gas-phase ligand exchange between RuF₅ and GeH₄ to form RuHF₄ and GeH₃F by ωB97X-D3(BJ) => Ru-H distance (new bond in the first product) 1.55 Å, Ru-H Mayer bond order (new bond in the first product) 0.93, Hirshfeld charge on the Ru in the first product 0.88 e, Ge-F distance (new bond in the second product) 1.75 Å, Ge-F Mayer bond order (new bond in the second product) 0.92, Hirshfeld charge on the Ge in the second product 0.41 e